{"formula": "cubic Y2O3", "sg": "Ia-3, #206", "case": "Ca–Zr defect pair (Ca_Y–Zr_Y), charge state +1, total spin 1/2, Y sites with CN = 6 (avg. Y–O 2.28 Å) and CN = 6 (avg. 2.28 Å), point group ≈ C1", "xc": "r²SCAN on HSE06 geometries", "N↑ − N↓ summed over all Ca atoms [electrons]": 0.00, "N↑ − N↓ summed over all O atoms [electrons]": 1.03, "N↑ − N↓ summed over all Y atoms [electrons]": -0.03, "N↑ − N↓ summed over all Zr atoms [electrons]": 0.00}
{"formula": "wurtzite GaN", "sg": "P63mc", "case": "Ca on Ga's site next to Fe on Ga's site, charge 0, spin 2, about Cs symmetry", "xc": "PBEsol on HSE06 geometries", "N↑ − N↓ summed over all Ca atoms [electrons]": 0.01, "N↑ − N↓ summed over all Fe atoms [electrons]": 3.11, "N↑ − N↓ summed over all Ga atoms [electrons]": 0.17, "N↑ − N↓ summed over all N atoms [electrons]": 0.71}